DFT results

vacancy-ordered double perovskite cesium hexachlorohafnate (111), 5.9 Å thick / PBEsol / mean distance to the nearest neighbour: 2.688 Å / distance between the film's outermost nuclei: 2.815 Å / shortest distance between two atoms: 2.449 Å
BN (space group P-6m2), neutral N vacancy (site 1 of 2), 36-atom cell, B-rich / LDA (remark: doubtful: it includes the strain energy of another functional's geometry) / formation energy: 5.3 eV